With B3LYP, we obtain for a neutral P-on-As antisite (site 4 of 6) in Ga7PAs6 in R3m (42-atom cell) a calculated max. energy gap near EF of 1.688 eV and a calculated gap between the highest occupied and lowest unoccupied levels of 1.688 eV.

With vdW-DF-cx, we obtain for TiNb3Si2 in No. 42 (remark: doubtful: it includes the strain energy of another functional's geometry) an E_mix (ref. Ti2Si and Nb2Si, both I4/mcm) of -13.31 meV/atom.

With PBEsol+DMFT, we obtain for Rh6NiAl5 in No. 65 a calculated electronic band gap of 0.0 eV.

Calculations on P substituting for O (4-fold site) in SrAuO2 in C2/m (1 in 12) with MS-PBEl yield a calculated max. energy gap near EF of 0.736 eV and a calculated gap between the highest occupied and lowest unoccupied levels of 0.736 eV.

Calculations on the (110) surface of WFe2Al in P4/mmm (4.0 Å film) with r2SCAN+SOC yield a surface energy γ of 2.1 J m-2.

Calculations on RuRh3Co2 in No. 156 with MACE-MPA-0 (machine-learned potential) yield a lowest optical phonon frequency at Γ (imaginary shown as negative) of 69.33 cm⁻¹.

With r2SCAN meta-GGA, we obtain for MgZr2Ir3 in No. 123 a unit-cell parameter a of 3.323 angstrom, a lattice constant c of 9.234 angstrom, a mass density of 12.76 g cm⁻³, a nearest-neighbor distance averaged over all atoms of 2.788 angstrom and a smallest interatomic separation of 2.766 angstrom.

Calculations on Ta2Se in No. 129 with HSE06+D3(BJ) yield a density of states within about 0.4 eV of the Fermi energy of 0.400 states/eV per atom.

With DFT (PBEsol), we obtain for Rb3AuI2 in No. 139 an atomic volume of 46 Å3/atom.

With DFT-LDA, we obtain for neutral Cu at an interstitial site in Cs2NaInH6 in No. 225 (periodic cell with 40 atoms) (remark: doubtful) a calculated max. energy gap near EF of 0.635 eV.

With r2SCAN meta-GGA, we obtain for a (110) film of V2MoMn (about 8 Å thick, with Hf for the outermost Mn) a density of states within about 0.2 eV of the Fermi energy of 1.018 states/eV per atom.

Calculations on GaAl2AsSb2 in No. 8 with PET-OMat-S (machine-learned potential) (remark: without LO-TO splitting) yield a highest phonon wavenumber at q = 0 (without LO–TO splitting) of 330 cm⁻¹.

With r2SCAN meta-GGA, we obtain for a Ni atom occupying a Rh lattice site in LiZrRhSn in No. 216 (1-in-8 replacement) a calculated max. energy gap near EF of 1.141 eV and a calculated gap between the highest occupied and lowest unoccupied levels of 0.000 eV.

Calculations on AuAg8 in No. 139 with vdW-DF yield a density of states within about 0.2 eV of the Fermi energy of 0.249 states/eV per atom.

Calculations on Fe2SiGe in No. 123 with r2SCAN meta-GGA yield a mass density of 8.075 g cm⁻³, a nearest-neighbor distance averaged over all atoms of 2.421 angstrom, an average distance d_avg from Si to the 8 nearest atoms of 2.421 angstrom and an average distance d_avg from Ge to the 8 nearest atoms of 2.421 angstrom.

With DFT (PBEsol), we obtain for Mn3Si4 in No. 139 a magnetic moment per atom of 0.0 μ_B/atom.